First-principles data

trigonal Zn2Au2Ba3P4 (space group P-3m1, trigonal), substitutional mercury on the zinc site (Hg(Zn)), sublattice concentration 1/8; PET-MAD-S 1.6 (machine-learned potential); substitutional energy 0.87 eV
niobium gallium carbide MAX phase, substitutional sulfur on the carbon site (S(C)), sublattice concentration 1/8; TM (remark: doubtful: it includes the strain energy of another functional's geometry); substitutional energy 1.51 eV
pseudobrookite magnesium dititanate, substitutional calcium on the titanium site (Ca(Ti)), sublattice concentration 1/12; r²SCAN+rVV10 (remark: doubtful: it includes the strain energy of another functional's geometry); substitutional energy 6.64 eV
rhombohedral Ga4Mn (space group R-3m, rhombohedral), substitutional palladium on the manganese site (Pd(Mn)), sublattice concentration 1/6; DFT-PBEsol; substitutional energy 1.24 eV
rhombohedral Ni5Ba6O15 (space group R32, rhombohedral), substitutional gold on the nickel site (Au(Ni)) (site 2 of 3), sublattice concentration 1/5; AM05 (remark: doubtful: it includes the strain energy of another functional's geometry); substitutional energy 3.54 eV
orthorhombic AgAu5 (space group Cmmm, orthorhombic), substitutional magnesium on the silver site (Mg(Ag)), sublattice concentration 1/6; MACE-MPA-0 (machine-learned potential); substitutional energy -1.47 eV
BaSi7P10 (space group P1), Te substituting for P (site 3 of 10), 1 in 20; DFT (r2SCAN) (remark: doubtful); substitutional energy 1.52 eV
trigonal Ga2ZnSc3 (space group P-3m1, trigonal), substitutional lead on the gallium site (Pb(Ga)) (site 2 of 3), sublattice concentration 1/12; DFT-PBEsol; substitutional energy 0.72 eV
trigonal Cd5MgSe4Te2 (space group P3m1, trigonal), substitutional phosphorus on the selenium site (P(Se)) (site 3 of 4), sublattice concentration 1/12; DFT (r2SCAN); substitutional energy 2.16 eV
Sc3InN4 (space group Pmmn), Mn substituting for Sc (site 2 of 3), 1 in 12; DFT-PBEsol (remark: doubtful); substitutional energy 4.15 eV
orthorhombic K2SiAs2 (space group Ibam, orthorhombic), substitutional tin on the silicon site (Sn(Si)), sublattice concentration 1/10; DFT-PBEsol; substitutional energy 0.41 eV
Ba2In5Ga3 (space group C222), Al substituting for In (site 2 of 4), 1 in 15; DFT (r2SCAN); substitutional energy 0.37 eV